Simulation summary

When NiZnGa₄ [#124] is calculated with DFT-r2SCAN, the L* is 88, the redness (a*) is 1, the yellowness (b*) is 2 and the C*ab is 2.
When Ca3Ag4Zn4 [C2/m] is calculated with DFT-r2SCAN, the L* is 90, the redness (a*) is 0.00, the yellowness (b*) is 2 and the C*ab is 2.
We ran DFT-r2SCAN on TiMnIr₂ [#123] and found that its L* is 81, its redness (a*) is -1, its yellowness (b*) is -1 and its C*ab is 1.
We ran DFT-r2SCAN on Sc₂MgRh₂ [#127] and found that its L* is 76, its redness (a*) is -2, its yellowness (b*) is 2 and its C*ab is 2.
When Zr₄Ni₂N [#227] is calculated with DFT-r2SCAN, the L* is 74, the redness (a*) is 1, the yellowness (b*) is -4 and the C*ab is 4.
We ran DFT-r2SCAN on CaScZrIr₂ [#119] and found that its L* is 74, its redness (a*) is -1, its yellowness (b*) is 5 and its C*ab is 5.
We ran DFT-r2SCAN on TiTa4W3 [Pmmm] and found that its L* is 75, its redness (a*) is 2, its yellowness (b*) is 1 and its C*ab is 3.
We ran DFT-r2SCAN on SrCaRuO₄ [#107] and found that its L* is 50, its redness (a*) is -11, its yellowness (b*) is 0.00 and its C*ab is 11.
We ran DFT-r2SCAN on LaAg3Au [I4mm] and found that its L* is 81, its redness (a*) is 1, its yellowness (b*) is 11 and its C*ab is 12.
When Y2TaPt9 [P4/mmm] is calculated with DFT-r2SCAN, the L* is 82, the redness (a*) is -2, the yellowness (b*) is -1 and the C*ab is 2.
We ran r²SCAN+rVV10 on PdAu2Bi4 [R-3m] and found that its L* is 86, its redness (a*) is 0.00, its yellowness (b*) is 4 and its C*ab is 4.
We ran DFT-r2SCAN on Y3Mg3IrPtCu [P-6] and found that its L* is 81, its redness (a*) is 1, its yellowness (b*) is 3 and its C*ab is 3.
We ran DFT-r2SCAN on CaAu₂Sn [#194] and found that its L* is 78, its redness (a*) is 5, its yellowness (b*) is 6 and its C*ab is 8.
When Ni₅Zn [#65] is calculated with DFT-r2SCAN, the L* is 85, the redness (a*) is 0.00, the yellowness (b*) is 4 and the C*ab is 4.
We ran DFT-r2SCAN on Mg₂Pd₂AgZn₅ [#127] and found that its L* is 91, its redness (a*) is -2, its yellowness (b*) is 8 and its C*ab is 9.
We ran DFT-r2SCAN on Pd₇GeAs₂ [#139] and found that its L* is 82, its redness (a*) is -1, its yellowness (b*) is 8 and its C*ab is 8.
We ran DFT-r2SCAN on In₅Se [#12] and found that its L* is 87, its redness (a*) is -1, its yellowness (b*) is 1 and its C*ab is 1.
When Li₂PtSi₃ [#194] is calculated with DFT-r2SCAN, the L* is 79, the redness (a*) is 1, the yellowness (b*) is 0.00 and the C*ab is 1.
We ran DFT-r2SCAN on ZrPt₅Zn₄ [#123] and found that its L* is 81, its redness (a*) is 1, its yellowness (b*) is 9 and its C*ab is 9.
We ran DFT-r2SCAN on Ca₂Ag₄InGa₃ [#115] and found that its L* is 90, its redness (a*) is -5, its yellowness (b*) is 13 and its C*ab is 14.
When Pt₅ZnP [#123] is calculated with DFT-r2SCAN, the L* is 83, the redness (a*) is -1, the yellowness (b*) is -1 and the C*ab is 1.
We ran r²SCAN+rVV10 on Ta2CSe2 [R-3m] and found that its L* is 64, its redness (a*) is 8, its yellowness (b*) is 2 and its C*ab is 9.
When Ca₃Zn₂ [#136] is calculated with DFT-r2SCAN, the L* is 88, the redness (a*) is -2, the yellowness (b*) is 11 and the C*ab is 12.
When ScZr2Ti3N6 [C2/m] is calculated with DFT-r2SCAN, the L* is 85, the redness (a*) is -2, the yellowness (b*) is 54 and the C*ab is 54.